Computed values

GLLB-SC gives Rb2S3 (Cmc21, orthorhombic) (ε_biax = -0.5% in the (100) plane) an electron effective mass of 0.74 m_0.

DFT-LDA predicts that NaLiAg2Te2 (P-3m1) has an electron effective mass of 0.06 m_0.

RPBE gives Li6NAs (P-6m2, hexagonal) an electron effective mass of 0.43 m_0.

TPSS predicts that TlMnF3 (Pm-3m) (+0.75% uniaxial strain along [001]) (remark: doubtful) has an electron effective mass of 0.48 m_0.

DFT (PBEsol) predicts that In2Al2S5O (C2, monoclinic) (+1% uniaxial deformation along [100]) has an electron effective mass of 0.14 m_0.

DFT (PBEsol) gives SnSi3O8 (Cmmm, orthorhombic) (shear strain of +2.25% between the [010] and [001] directions) an electron effective mass of 0.35 m_0.

DFT (PBEsol) gives Sc3In2GaN6 (P3m1, trigonal) an electron effective mass of 0.36 m_0.

DFT-LDA gives CsRbSnF6 (P3m1) (-1% biaxial strain in the (10-10) plane) an electron effective mass of 0.66 m_0.

DFT-LDA gives Cd6S3Se2Te (Cm) (-1% uniaxial strain along [100]) (remark: doubtful: the gap is so narrow that the bands may be inverted) an electron effective mass of 0.06 m_0.

DFT-LDA gives Zn7HgS8 (P3m1, trigonal) an electron effective mass of 0.16 m_0.

vdW-DF2 gives PbZnSSe (P3m1, trigonal) (under uniaxial strain of +1.5% in the [1-100] direction, other dimensions fixed) (remark: doubtful: the gap is so narrow that the bands may be inverted) an electron effective mass of 0.15 m_0.

DFT (PBEsol) gives Mg2ZrTiO6 (I4mm, tetragonal) an electron effective mass of 0.51 m_0.